DFT results

r²SCAN predicts that the (100) surface of PtTe5 in Cmmm (6.2 Å film) has a density of states N(E) averaged over approximately EF ± 0.2 eV of 0.567 states/eV per atom.
optPBE-vdW predicts that the (100) surface of Nb5W2 in I4/mmm (4.8 Å film) has a density of states N(E) averaged over approximately EF ± 0.2 eV of 0.920 states/eV per atom.
HSE06 predicts that the TaNbNi (010) surface in Fddd (4.2 Å film) has a density of states N(E) averaged over approximately EF ± 0.2 eV of 0.860 states/eV per atom.
r²SCAN predicts that La3Bi2S in P-3m1 has a density of states N(E) averaged over approximately EF ± 0.2 eV of 0.383 states/eV per atom.
HSE06 predicts that the Y2BiTe (11-20) surface in R-3m (10.9 Å film) has a density of states N(E) averaged over approximately EF ± 0.2 eV of 0.464 states/eV per atom.
BEEF-vdW predicts that the Au3Sn2Bi2 (110) surface in C2/m (12.1 Å film) has a density of states N(E) averaged over approximately EF ± 0.2 eV of 0.444 states/eV per atom.
HSE06 predicts that the (010) surface of Pd3Au4Cu in C2/m (6.0 Å film) (remark: doubtful) has a density of states N(E) averaged over approximately EF ± 0.2 eV of 0.341 states/eV per atom.
HSE06 predicts that Hf2Nb2Zn in I4/mmm has a density of states N(E) averaged over approximately EF ± 0.2 eV of 0.748 states/eV per atom.
PBEsol gives the (100) surface of ScNiAlN in P4/nmm (5.0 Å film) a density of states N(E) averaged over approximately EF ± 0.2 eV of 0.820 states/eV per atom.
LDA gives the Ti2GaGe3 (110) surface in Amm2 (7.7 Å film) a density of states N(E) averaged over approximately EF ± 0.2 eV of 0.572 states/eV per atom.
r²SCAN gives the (010) surface of LaVOSe2 in C2/m (3.9 Å film) a density of states N(E) averaged over approximately EF ± 0.2 eV of 0.138 states/eV per atom, a spin polarization near the Fermi level of 100 % and a maximum site-projected spin moment of 1.940 Bohr magnetons.
r²SCAN gives the Sc2RhGeSi (001) surface in C2/m (8.4 Å film) a density of states N(E) averaged over approximately EF ± 0.2 eV of 0.458 states/eV per atom.